First-principles data

Compound; Space group; Case; Theory; Remark; Result
Ti2VFe; P4/mmm; -; HISS; -; electronic DOS in a window of about ±0.4 eV centered on the Fermi energy 0.514 states/eV per atom
Al7 Co1 Ir8; Cmmm, #65; intermediate defect pair; r²SCAN+rVV10; -; "electronic DOS in a window of about ±0.4 eV centered on the Fermi energy 0.150 states/eV per atom; spin polarization P close to the Fermi level 3.08 %; net spin magnetic moment per cell 5.104 μB; maximum site-projected spin moment 2.068 μB"
Zr2TiMo3N6; P312; neutral Zr vacancy (site 2 of 2), 36-atom cell; r2SCAN; -; electronic DOS in a window of about ±0.4 eV centered on the Fermi energy 0.382 states/eV per atom
ordered NbAs0.25P0.75; Cm, #8; -; BEEF-vdW; doubtful: the average over energy may be far from the value at the Fermi level itself, and can even change the other way; electronic DOS in a window of about ±0.4 eV centered on the Fermi energy 0.293 states/eV per atom
Mo3 Ta4 W2; P-3m1, #164; -; r²SCAN+SOC; -; electronic DOS in a window of about ±0.4 eV centered on the Fermi energy 0.597 states/eV per atom
Ca1 Cu1 Mg1; P2_1/c, #14; Sn_Mg defect, 1-in-8 replacement; mBEEF; -; electronic DOS in a window of about ±0.4 eV centered on the Fermi energy 0.507 states/eV per atom
Ge2 Hf3; P4/mbm, #127; Bi_Hf defect (4-fold site), 1-in-18 replacement; PBEsol; -; electronic DOS in a window of about ±0.4 eV centered on the Fermi energy 0.576 states/eV per atom
Ca1 P2 Pd2; P2/m, #10; Ba_Ca defect, 1-in-6 replacement; r²SCAN+D3(BJ); -; electronic DOS in a window of about ±0.4 eV centered on the Fermi energy 0.333 states/eV per atom
Ir5 Pt1 W2; Amm2, #38; -; PBEsol; -; electronic DOS in a window of about ±0.4 eV centered on the Fermi energy 0.656 states/eV per atom
Hf4 N2 Zn1; P2_1/m, #11; H_i (q = 0) defect, supercell of 28 atoms; r²SCAN+D3(BJ); -; electronic DOS in a window of about ±0.4 eV centered on the Fermi energy 0.285 states/eV per atom
Ti3Zn2O; P4132; Cu substituting for Zn, 1 in 8; PBEsol; -; electronic DOS in a window of about ±0.4 eV centered on the Fermi energy 0.831 states/eV per atom
Hf1 Mn4 V1; F-43m, #216; Zr_Hf defect, 1-in-4 replacement; r2SCAN; doubtful; "electronic DOS in a window of about ±0.4 eV centered on the Fermi energy 0.794 states/eV per atom; spin polarization P close to the Fermi level 23.97 %; net spin magnetic moment per cell 22.13 μB; maximum site-projected spin moment 2.360 μB"